Cu2MnGeS4 (#31), neutral sulfur vacancy (V_S) (site 3 of 3), 32-atom simulation cell by r²SCAN+rVV10 → net spin magnetic moment per cell 20 μB, highest spin moment of any atom 4.349 μB